1. β-Si3N4(0001) with 6.0 NH2 and 6.0 NH per nm², etch step (*N)SiF3 + Cl2(g) → *NCl + SiClF3(g) (Cl2 breaking the last Si-N back bond; once the site has reacted with 2 HF; the site also has a dative bond), 1.50 nm² cell: HSE06-D3(BJ)//r²SCAN+rVV10 (remark: not checked against measurements; other bonds change too; the reference surface relaxed to a lower form) reaction energy (from the separated reactants to the separated products) 0.09 eV
2. SiClF* → SiF* + Cl* on Si-terminated HfSi(210) (b < c < a): r²SCAN+rVV10//rev-vdW-DF2 (remark: not checked against measurements) reaction energy (each species adsorbed separately) 0.03 eV
3. HfO$_2$ (amorphous), reaction Hf-O + H2S → Hf-SH + H-O of one molecule with one Hf-O bond, at one 2.48 Å bond picked as typical, with the attacked Hf bonded to 7 O, and the leaving O to 3 Hf at angles of 96° and 138° to the bond: r²SCAN+rVV10 (remark: this method missed its lab check on reaction energies; a learned potential made the glass; other bonds change too; the search is unsure in glasses with a metal; the molecule falls apart with no barrier; the attacked bond doesn't fully break; includes a lasting rearrangement of the glass) reaction energy (from the free gas and the empty glass, negative if favourable) 2.14 eV
4. *CH$_3$CHCH → *CH$_3$CCH + *H on the Al/Ru-terminated RuAl(110) facet: optB88-vdW//rev-vdW-DF2 (remark: not checked against measurements) reaction energy (each species adsorbed separately) -0.68 eV
5. the reaction Hf(N(CH3)2)3(NH3)(Cp)* → Hf(N(CH3)2)3(Cp)* + NH3* on Hf/N-terminated HfN(100): RPBE//rev-vdW-DF2 (remark: this method puts whole depositions too far uphill) reaction energy (each species adsorbed separately) -0.38 eV
6. OCHCHCO(ads) → OCCHCO(ads) + H(ads) on the Rh(100) surface: rev-vdW-DF2 (remark: not checked against measurements) reaction energy (each species adsorbed separately) 0.19 eV
7. the reaction CF* → C* + F* on Ru(0001) precovered with 5.9 I per nm², 1.02 nm² cell: rev-vdW-DF2 (remark: not checked against measurements) reaction energy (each species adsorbed separately) -0.15 eV
8. Cl-terminated Si$_{0.5}$Ge$_{0.5}$(100)-(2×1) with one Cl per dimer atom, etch step (*Ge)(*Si)GeCl2 + H(g) → (*Si)GeHCl2 + *Ge• (H• breaking the Ge-Ge back bond; once the site has reacted with 1 Cl2), at a site with one Ge that starts bonded to Cl at 2.18, Cl at 2.27, Si at 2.44 and Ge at 2.52 Å, whose 2.52 Å bond breaks, 1.22 nm² cell: rev-vdW-DF2//r²SCAN+rVV10 (remark: not checked against measurements; includes the strain of a crowded layer; one random arrangement of the alloy; other bonds change too) reaction energy (from the separated reactants to the product) -1.77 eV
9. Al(CH$_3$CH(CH$_2$)CH$_3$)2Cl → Al(CH$_3$CH(CH$_2$)CH$_3$)2 + Cl (all species adsorbed, Ni$_2$Al$_3$(10-11), Al termination): optB88-vdW//rev-vdW-DF2 (remark: this method puts whole depositions too far uphill) reaction energy (each species adsorbed separately) -0.10 eV
10. the reaction SiBr2I2* → SiBr2I* + I* on Si-terminated Mo5Si3(110): optB88-vdW//rev-vdW-DF2 (remark: not checked against measurements) reaction energy (each species adsorbed separately) -0.48 eV
11. the reaction SiI3OCH(CH3)2* → CH3CH(CH3)O* + SiI3* on Si/Ti-terminated C54-TiSi2(131) (axes a < b < c): r²SCAN+rVV10//rev-vdW-DF2 (remark: not checked against measurements; an adsorbate has partly split) reaction energy (each species adsorbed separately) -0.95 eV
12. elementary step CH$_3$CH$_2$I* → C$_2$H$_5$* + I* on Cl-covered Mo(110) with 8.9 preadsorbed Cl atoms per nm², 1.12 nm² cell: optB88-vdW//rev-vdW-DF2 (remark: not checked against measurements; the layer rearranges into a higher form than its reference, and a lower one may exist) reaction energy (each species adsorbed separately) 0.70 eV
13. amorphous Na2Si2O5, reaction Si-O + HF → Si-F + H-O of one molecule with one Si-O bond, mean over 3 typical bonds: r²SCAN on r²SCAN+rVV10 geometries (remark: the same calculation in r2SCAN+rVV10 missed its lab check on reaction energies; a learned potential made the glass; the search is unsure in glasses with a metal) reaction energy (from the free gas and the empty glass, negative if favourable) -0.01 eV
14. the reaction CH3CH2I* → CH2CH2I* + H* on Ir(111) precovered with 4.8 I per nm², 1.03 nm² cell: rev-vdW-DF2 (remark: not checked against measurements) reaction energy (each species adsorbed separately) 0.04 eV
15. a-SiOCN containing 11 at.% H (Si$_{40}$O$_{40}$N$_{18}$C$_{10}$H$_{14}$ cell), reaction Si-O + HCl → Si-Cl + H-O of one molecule with one Si-O bond, lowest found in a search over such bonds: rev-vdW-DF2 on r²SCAN+rVV10 geometries (remark: the same calculation in r2SCAN+rVV10 missed its lab check on reaction energies; the glass is a bond-switching model) reaction energy (from the free gas and the empty glass, negative if favourable) -0.31 eV
16. formation of Al(CH$_3$)$_2$* and H* from AlH(CH$_3$)$_2$* on the Al/Sc-terminated Al$_3$Sc(111) slab with Cl preadsorbed at an areal density of 8.6 nm⁻², 1.16 nm² cell: rev-vdW-DF2 (remark: this method puts whole depositions too far uphill; the layer rearranges into a higher form than its reference, and a lower one may exist) reaction energy (each species adsorbed separately) -0.32 eV
17. reaction Zr(CH3O)(MeCp)2* → Zr(CH3O)(MeCp)* + (MeCp)* on Si-terminated ZrSi2(021) (axes c < a < b): RPBE//rev-vdW-DF2 (remark: this method puts whole depositions too far uphill) reaction energy (each species adsorbed separately) -0.44 eV
18. elementary step SiH$_3$Cl* → SiH$_3$* + Cl* on CoSi(100) (Co/Si termination) precovered with 8.5 Cl nm⁻², 1.17 nm² cell: r²SCAN+rVV10//rev-vdW-DF2 (remark: not checked against measurements; the surface itself rearranges; an adsorbed state may be short-lived; the layer rearranges into a higher form than its reference, and a lower one may exist; the slab's lower magnetic state isn't used) reaction energy (each species adsorbed separately) 1.29 eV
19. Si$_2$N$_2$O (amorphous), reaction Si-O + CH3OH → Si-OCH3 + H-O of one molecule with one Si-O bond, lowest found in a search over such bonds: PBE0-D3(BJ) on r²SCAN+rVV10 geometries (remark: the same calculation in r2SCAN+rVV10 missed its lab check on reaction energies; a learned potential made the glass; the attacked bond doesn't fully break) reaction energy (from the free gas and the empty glass, negative if favourable) -0.67 eV
20. Al$_3$O$_3$N (amorphous), reaction Al-N + H2 → Al-H + H-N of one molecule with one Al-N bond, at one 1.89 Å bond picked as typical, with the attacked Al bonded to 1 O and 3 N, and the leaving N to 4 Al at angles of 82°, 88° and 114° to the bond: PBE0-D3(BJ) on r²SCAN+rVV10 geometries (remark: the same calculation in r2SCAN+rVV10 missed its lab check on reaction energies; a learned potential made the glass; other bonds change too; the search is unsure in glasses with a metal; the attacked bond doesn't fully break) reaction energy (from the free gas and the empty glass, negative if favourable) 1.43 eV
21. Ta$_3$N$_5$ (amorphous), reaction Ta-N + H2 → Ta-H + H-N of one molecule with one Ta-N bond, at one 2.2 Å bond picked for a low transition state, with the attacked Ta bonded to 6 N, and the leaving N to 4 Ta at angles of 96°, 98° and 160° to the bond: rev-vdW-DF2 on r²SCAN+rVV10 geometries (remark: the same calculation in r2SCAN+rVV10 missed its lab check on reaction energies; a learned potential made the glass; other bonds change too; the search is unsure in glasses with a metal; the attacked bond doesn't fully break) reaction energy (from the free gas and the empty glass, negative if favourable) 0.01 eV
22. LaAlO$_3$ (amorphous), reaction Al-O + HCl → Al-Cl + H-O of one molecule with one Al-O bond, at one 1.76 Å bond picked as typical, with the attacked Al bonded to 4 O, and the leaving O to 2 Al and 1 La at angles of 120° and 134° to the bond: r²SCAN+rVV10 (remark: this method missed its lab check on reaction energies; a learned potential made the glass; other bonds change too; the search is unsure in glasses with a metal; the molecule falls apart with no barrier; the attacked bond doesn't fully break) reaction energy (from the free gas and the empty glass, negative if favourable) 0.75 eV
23. surface decomposition of AlH$_2$Cl* to AlHCl* + H* on the Al termination of NiAl(100): rev-vdW-DF2 (remark: this method puts whole depositions too far uphill) reaction energy (each species adsorbed separately) -0.15 eV
24. dissociation of adsorbed SiH$_4$ into adsorbed SiH$_3$ and H on F-covered, Si-terminated tetragonal MoSi$_2$(112) (16.9 F nm⁻²), 1.24 nm² cell: optB88-vdW//rev-vdW-DF2 (remark: not checked against measurements; the surface itself rearranges; the layer rearranges into a higher form than its reference, and a lower one may exist; the layer has a lower arrangement that the search missed; may include a further rebuilding of the surface) reaction energy (each species adsorbed separately) 0.61 eV